[GGA-PBE] NiCoAl2 [R3m] (remark: doubtful): DOS within ~0.2 eV of E_F = 1.054 states/eV per atom
[GGA-PBE] HgS2Sn [#123]: DOS within ~0.2 eV of E_F = 0.229 states/eV per atom
[DFT-LDA] ClPW [#187]: DOS within ~0.2 eV of E_F = 0.656 states/eV per atom
[GGA-PBE] Ba2O6SnTa [#123]: DOS within ~0.2 eV of E_F = 0.097 states/eV per atom
[RPBE] CGe2Si [#156], (0001)-plane biaxial strain: -1.5% (remark: doubtful): DOS within ~0.2 eV of E_F = 0.150 states/eV per atom
[rev-vdW-DF2] C4Ta2TiV [#10], (010)-plane biaxial strain: -1%: DOS within ~0.2 eV of E_F = 0.405 states/eV per atom
[r²SCAN] CSi4 [#8], (0001) biaxial strain, ε_∥ = +1%, ε_⊥ = 0: DOS within ~0.2 eV of E_F = 0.080 states/eV per atom
[GGA-PBE] HfTa [P-3m1]: DOS within ~0.2 eV of E_F = 1.523 states/eV per atom, mean magnitude of the group velocity on the Fermi surface = 2.983 10⁵ m/s
[GGA-PBE] PtNiGeSi [Pm], +1.5% biaxial strain in the (001) plane: DOS within ~0.2 eV of E_F = 0.341 states/eV per atom, E_strained − E_unstrained = 4.497 meV atom⁻¹, average in-plane stress (σ_xx + σ_yy)/2 (tensile > 0) = 3.277 GPa
[rSCAN] MnCoB8 [P2/m], +3% biaxial strain in the (001) plane: DOS within ~0.2 eV of E_F = 0.204 states/eV per atom, degree of spin polarisation around E_F = 24.85 %, largest local magnetic moment (spin contribution) = 0.807 μ_B
[r²SCAN+rVV10] BaTaO3 [Pm-3m], +2% biaxial strain in the (111) plane: DOS within ~0.2 eV of E_F = 0.237 states/eV per atom, E_strained − E_unstrained = 10.04 meV atom⁻¹, average in-plane stress (σ_xx + σ_yy)/2 (tensile > 0) = 6.084 GPa
[GGA-PBEsol] Co3PtS2Si [#166], P = 5 GPa: DOS within ~0.2 eV of E_F = 0.863 states/eV per atom, degree of spin polarisation around E_F = 9.20 %, largest local magnetic moment (spin contribution) = 0.607 μ_B